Relaxed structures from a DFT study of octafluorocyclobutane adsorbed on amorphous Al2O3 with 7.2 F per nm²

They can include metastable forms and reference structures, such as a clean host or a free molecule. Learned potentials proposed many of the starting structures, and made any amorphous part.

A slab (Al36C4F16H6O53), relaxed in r2SCAN+rVV10 with the first 52 atoms held:
115
Lattice="10.3634 0 0 -0.0736 10.699 0 0 0 32" pbc="T T F"
H 0.559 4.656 5
H 9.607 0.713 5.199
H 5.632 10.403 5.731
O 0.467 5.129 5.829
O 9.748 10.666 5.761
H 9.216 6.821 6.071
O 5.081 10.394 6.52
H 5.85 3.325 6.611
H 1.074 0.032 6.696
O 8.667 6.339 6.703
O 9.895 2.857 6.856
O 7.309 9.059 6.923
O 7.394 1.112 7.008
O 5.21 2.731 7.013
O 2.407 3.369 7.13
Al 9.449 4.684 7.081
Al 1.776 5.05 7.104
O 2.843 6.349 7.106
Al 8.641 10.293 7.097
O 1.708 0.529 7.281
Al 1.059 2.227 7.485
Al 5.694 1.061 7.626
O 7.882 4.029 7.639
O 9.609 8.793 7.656
Al 8.473 2.212 7.85
Al 5.698 9.097 7.78
Al 8.071 7.673 7.858
O 3.776 9.044 8.201
Al 3.864 3.176 8.336
O 0.419 4.942 8.326
O 9.387 0.712 8.424
Al 3.141 7.388 8.432
O 4.031 1.361 8.509
O 6.329 7.542 8.528
Al 2.936 10.63 8.5
O 5.972 10.427 8.972
Al 6.879 4.149 9.114
O 0.801 2.328 9.245
O 5.134 4.168 9.174
Al 10.305 8.272 9.16
O 1.593 7.613 9.329
O 9.011 7.104 9.36
O 7.605 2.534 9.503
O 2.728 4.054 9.619
Al 0.226 0.58 9.739
O 4.096 6.629 9.674
Al 0.954 4.024 9.782
O 1.936 10.629 9.955
O 7.274 5.504 10.122
Al 5.875 6.843 10.183
O 9.971 9.604 10.252
Al 4.009 4.947 10.604
Al 8.88 5.944 10.701
Al 5.893 10.092 10.684
O 10.066 4.606 10.886
Al 8.131 1.839 11.044
Al 1.981 7.241 11.041
O 9.812 1.27 11.224
O 6.341 8.376 11.211
O 7.021 0.554 11.474
O 2.474 5.631 11.52
O 5.215 5.706 11.646
O 0.298 7.428 11.656
Al 2.604 10.423 11.686
O 4.462 10.549 11.664
Al 10.069 9.135 11.903
O 2.765 8.525 11.981
O 8.051 3.24 12.11
O 2.308 1.421 12.33
O 5.242 2.482 12.314
O 8.61 5.892 12.526
O 0.899 10.176 12.584
Al 0.458 1.198 12.744
Al 9.563 4.265 12.702
F 0.444 3.006 12.908
O 8.836 8.498 12.944
Al 5.757 0.687 12.95
Al 3.63 2.323 13.042
Al 7.049 8.486 12.962
Al 6.652 3.154 13.218
Al 2.256 5.223 13.257
Al 5.117 5.937 13.381
Al 9.967 6.962 13.364
O 3.243 3.89 13.535
O 0.546 5.428 13.474
Al 2.753 8.139 13.725
O 6.599 9.99 13.689
O 6.482 7.038 13.79
O 3.456 6.519 13.852
O 9.53 1.177 14.028
O 6.17 4.641 14.026
F 4.276 1.039 14.068
O 6.837 1.67 14.096
Al 7.68 5.641 14.212
F 1.051 7.873 14.159
O 8.708 4.078 14.386
Al 7.942 0.385 14.67
F 3.421 9.308 14.651
F 8.974 6.703 14.86
Al 9.424 2.623 15.136
F 8.308 9.847 15.695
F 0.529 2.975 15.807
F 8.34 1.745 16.137
F 4.222 3.995 16.29
F 7.184 5.676 16.368
F 5.146 6.508 16.394
F 6.198 3.215 16.835
C 5.301 4.178 17.041
C 5.945 5.607 16.955
C 5.978 5.685 18.519
C 5.035 4.426 18.573
F 3.764 4.771 18.805
F 7.196 5.42 19
F 5.497 6.804 19.045
F 5.413 3.453 19.393

A slab (Al36C4F16H6O53), relaxed in r2SCAN+rVV10 with the first 52 atoms held:
115
Lattice="10.3634 0 0 -0.0736 10.699 0 0 0 32" pbc="T T F"
H 0.559 4.656 5
H 9.607 0.713 5.199
H 5.632 10.403 5.731
O 0.467 5.129 5.829
O 9.748 10.666 5.761
H 9.216 6.821 6.071
O 5.081 10.394 6.52
H 5.85 3.325 6.611
H 1.074 0.032 6.696
O 8.667 6.339 6.703
O 9.895 2.857 6.856
O 7.309 9.059 6.923
O 7.394 1.112 7.008
O 5.21 2.731 7.013
O 2.407 3.369 7.13
Al 9.449 4.684 7.081
Al 1.776 5.05 7.104
O 2.843 6.349 7.106
Al 8.641 10.293 7.097
O 1.708 0.529 7.281
Al 1.059 2.227 7.485
Al 5.694 1.061 7.626
O 7.882 4.029 7.639
O 9.609 8.793 7.656
Al 8.473 2.212 7.85
Al 5.698 9.097 7.78
Al 8.071 7.673 7.858
O 3.776 9.044 8.201
Al 3.864 3.176 8.336
O 0.419 4.942 8.326
O 9.387 0.712 8.424
Al 3.141 7.388 8.432
O 4.031 1.361 8.509
O 6.329 7.542 8.528
Al 2.936 10.63 8.5
O 5.972 10.427 8.972
Al 6.879 4.149 9.114
O 0.801 2.328 9.245
O 5.134 4.168 9.174
Al 10.305 8.272 9.16
O 1.593 7.613 9.329
O 9.011 7.104 9.36
O 7.605 2.534 9.503
O 2.728 4.054 9.619
Al 0.226 0.58 9.739
O 4.096 6.629 9.674
Al 0.954 4.024 9.782
O 1.936 10.629 9.955
O 7.274 5.504 10.122
Al 5.875 6.843 10.183
O 9.971 9.604 10.252
Al 4.009 4.947 10.604
Al 8.879 5.944 10.701
Al 5.893 10.09 10.683
O 10.068 4.61 10.886
Al 8.132 1.837 11.042
Al 1.985 7.238 11.042
O 9.812 1.268 11.225
O 6.343 8.375 11.213
O 7.019 0.555 11.471
O 2.479 5.627 11.529
O 5.213 5.712 11.644
O 0.302 7.431 11.655
Al 2.603 10.424 11.688
O 4.462 10.544 11.662
Al 10.071 9.139 11.903
O 2.765 8.524 11.983
O 8.052 3.241 12.104
O 2.307 1.423 12.331
O 5.226 2.485 12.3
O 8.612 5.898 12.526
O 0.899 10.179 12.587
Al 0.457 1.203 12.748
Al 9.564 4.268 12.701
Al 5.751 0.685 12.945
F 0.448 3.011 12.901
O 8.838 8.501 12.944
Al 7.051 8.487 12.965
Al 3.624 2.326 13.05
Al 6.641 3.155 13.194
Al 2.261 5.221 13.268
Al 5.125 5.94 13.381
Al 9.971 6.964 13.355
O 0.55 5.434 13.476
O 3.238 3.885 13.571
Al 2.756 8.139 13.726
O 6.601 9.993 13.691
O 6.483 7.044 13.803
O 3.464 6.52 13.859
O 9.528 1.19 14.032
O 6.178 4.639 13.996
F 4.277 1.034 14.062
O 6.83 1.676 14.078
Al 7.677 5.633 14.217
F 1.052 7.875 14.161
O 8.723 4.088 14.381
F 3.417 9.312 14.65
Al 7.936 0.402 14.664
F 8.974 6.719 14.856
Al 9.421 2.636 15.142
F 8.319 9.88 15.702
F 0.53 2.969 15.816
F 8.306 1.787 16.132
F 7.169 5.62 16.292
F 7.147 7.699 17.018
F 9.66 5.277 17.218
C 7.575 6.488 17.299
F 9.836 7.456 17.411
C 9.095 6.398 17.69
F 6.874 4.677 18.727
C 7.183 5.978 18.729
C 8.662 6.233 19.195
F 6.24 6.683 19.343
F 9.24 5.239 19.86
F 8.777 7.38 19.871

A slab (Al36C4F16H6O53), relaxed in r2SCAN+rVV10 with the first 52 atoms held:
115
Lattice="10.3634 0 0 -0.0736 10.699 0 0 0 32" pbc="T T F"
H 0.559 4.656 5
H 9.607 0.713 5.199
H 5.632 10.403 5.731
O 0.467 5.129 5.829
O 9.748 10.666 5.761
H 9.216 6.821 6.071
O 5.081 10.394 6.52
H 5.85 3.325 6.611
H 1.074 0.032 6.696
O 8.667 6.339 6.703
O 9.895 2.857 6.856
O 7.309 9.059 6.923
O 7.394 1.112 7.008
O 5.21 2.731 7.013
O 2.407 3.369 7.13
Al 9.449 4.684 7.081
Al 1.776 5.05 7.104
O 2.843 6.349 7.106
Al 8.641 10.293 7.097
O 1.708 0.529 7.281
Al 1.059 2.227 7.485
Al 5.694 1.061 7.626
O 7.882 4.029 7.639
O 9.609 8.793 7.656
Al 8.473 2.212 7.85
Al 5.698 9.097 7.78
Al 8.071 7.673 7.858
O 3.776 9.044 8.201
Al 3.864 3.176 8.336
O 0.419 4.942 8.326
O 9.387 0.712 8.424
Al 3.141 7.388 8.432
O 4.031 1.361 8.509
O 6.329 7.542 8.528
Al 2.936 10.63 8.5
O 5.972 10.427 8.972
Al 6.879 4.149 9.114
O 0.801 2.328 9.245
O 5.134 4.168 9.174
Al 10.305 8.272 9.16
O 1.593 7.613 9.329
O 9.011 7.104 9.36
O 7.605 2.534 9.503
O 2.728 4.054 9.619
Al 0.226 0.58 9.739
O 4.096 6.629 9.674
Al 0.954 4.024 9.782
O 1.936 10.629 9.955
O 7.274 5.504 10.122
Al 5.875 6.843 10.183
O 9.971 9.604 10.252
Al 4.009 4.947 10.604
Al 8.88 5.944 10.701
Al 5.892 10.092 10.684
O 10.068 4.607 10.888
Al 8.133 1.838 11.042
Al 1.982 7.238 11.041
O 9.814 1.271 11.223
O 6.339 8.376 11.21
O 7.018 0.557 11.471
O 2.473 5.625 11.523
O 5.212 5.705 11.65
O 0.299 7.428 11.656
Al 2.603 10.427 11.685
O 4.46 10.551 11.662
Al 10.07 9.136 11.903
O 2.761 8.529 11.974
O 8.055 3.241 12.107
O 2.307 1.427 12.333
O 5.229 2.49 12.305
O 8.609 5.893 12.526
O 0.899 10.179 12.583
Al 0.457 1.201 12.745
Al 9.564 4.266 12.706
Al 5.749 0.689 12.945
F 0.446 3.01 12.915
O 8.831 8.498 12.939
Al 7.044 8.486 12.962
Al 3.624 2.333 13.051
Al 6.648 3.154 13.2
Al 2.256 5.226 13.263
Al 5.113 5.934 13.388
Al 9.966 6.964 13.364
O 0.545 5.431 13.478
O 3.242 3.894 13.572
Al 2.747 8.149 13.718
O 6.589 9.991 13.685
O 3.45 6.532 13.841
O 6.474 7.041 13.792
O 9.528 1.181 14.024
O 6.181 4.637 14.011
F 4.277 1.045 14.068
O 6.835 1.672 14.079
Al 7.677 5.647 14.203
F 1.045 7.879 14.157
O 8.707 4.082 14.392
F 3.404 9.328 14.637
Al 7.936 0.381 14.661
F 8.968 6.707 14.859
Al 9.405 2.617 15.14
F 8.323 9.828 15.661
F 0.492 2.967 15.849
F 8.311 1.715 16.12
F 4.413 5.306 16.179
F 7.053 5.854 16.347
F 4.971 3.19 16.406
C 5.095 4.404 16.912
C 6.55 4.91 17.203
F 7.429 3.924 17.324
C 4.766 4.589 18.438
F 5.793 6.771 18.525
C 6.065 5.464 18.586
F 3.617 5.189 18.721
F 4.875 3.435 19.105
F 6.85 5.194 19.621

A slab (Al36C4F16H6O53), relaxed in r2SCAN+rVV10 with the first 52 atoms held:
115
Lattice="10.3634 0 0 -0.0736 10.699 0 0 0 32" pbc="T T F"
H 0.559 4.656 5
H 9.607 0.713 5.199
H 5.632 10.403 5.731
O 0.467 5.129 5.829
O 9.748 10.666 5.761
H 9.216 6.821 6.071
O 5.081 10.394 6.52
H 5.85 3.325 6.611
H 1.074 0.032 6.696
O 8.667 6.339 6.703
O 9.895 2.857 6.856
O 7.309 9.059 6.923
O 7.394 1.112 7.008
O 5.21 2.731 7.013
O 2.407 3.369 7.13
Al 9.449 4.684 7.081
Al 1.776 5.05 7.104
O 2.843 6.349 7.106
Al 8.641 10.293 7.097
O 1.708 0.529 7.281
Al 1.059 2.227 7.485
Al 5.694 1.061 7.626
O 7.882 4.029 7.639
O 9.609 8.793 7.656
Al 8.473 2.212 7.85
Al 5.698 9.097 7.78
Al 8.071 7.673 7.858
O 3.776 9.044 8.201
Al 3.864 3.176 8.336
O 0.419 4.942 8.326
O 9.387 0.712 8.424
Al 3.141 7.388 8.432
O 4.031 1.361 8.509
O 6.329 7.542 8.528
Al 2.936 10.63 8.5
O 5.972 10.427 8.972
Al 6.879 4.149 9.114
O 0.801 2.328 9.245
O 5.134 4.168 9.174
Al 10.305 8.272 9.16
O 1.593 7.613 9.329
O 9.011 7.104 9.36
O 7.605 2.534 9.503
O 2.728 4.054 9.619
Al 0.226 0.58 9.739
O 4.096 6.629 9.674
Al 0.954 4.024 9.782
O 1.936 10.629 9.955
O 7.274 5.504 10.122
Al 5.875 6.843 10.183
O 9.971 9.604 10.252
Al 4.009 4.947 10.604
Al 8.878 5.947 10.702
Al 5.895 10.088 10.683
O 10.068 4.612 10.885
Al 8.133 1.836 11.04
Al 1.982 7.237 11.043
O 9.813 1.268 11.224
O 6.345 8.374 11.215
O 7.02 0.553 11.471
O 2.477 5.627 11.528
O 5.213 5.714 11.644
O 0.299 7.43 11.656
Al 2.603 10.422 11.688
O 4.463 10.541 11.663
Al 10.07 9.137 11.904
O 2.762 8.523 11.982
O 8.052 3.242 12.098
O 2.308 1.421 12.33
O 5.226 2.483 12.294
O 8.611 5.899 12.527
O 0.897 10.18 12.586
Al 0.46 1.204 12.744
Al 9.566 4.268 12.698
Al 5.75 0.684 12.944
F 0.453 3.014 12.894
O 8.838 8.501 12.95
Al 3.625 2.327 13.048
Al 7.051 8.485 12.969
Al 6.64 3.155 13.185
Al 2.26 5.222 13.268
Al 5.122 5.94 13.381
Al 9.967 6.964 13.363
O 0.549 5.435 13.477
O 3.239 3.886 13.567
Al 2.753 8.139 13.726
O 6.605 9.994 13.693
O 6.482 7.042 13.808
O 3.461 6.521 13.858
O 9.533 1.198 14.03
O 6.176 4.638 13.987
F 4.279 1.037 14.062
O 6.831 1.679 14.073
Al 7.676 5.629 14.212
F 1.05 7.876 14.163
O 8.727 4.088 14.372
F 3.414 9.319 14.642
Al 7.941 0.408 14.653
F 8.966 6.711 14.869
Al 9.428 2.642 15.139
F 8.347 9.901 15.694
F 0.53 2.987 15.82
F 8.306 1.808 16.132
F 7.166 5.483 16.296
F 7.057 7.975 17.143
F 9.107 5.154 17.29
C 7.944 5.774 17.403
F 9.214 7.869 17.58
C 8.034 7.3 17.753
F 5.889 5.402 18.604
C 7.213 5.508 18.762
C 7.64 6.946 19.236
F 7.683 4.488 19.47
F 6.683 7.687 19.781
F 8.712 6.899 20.036
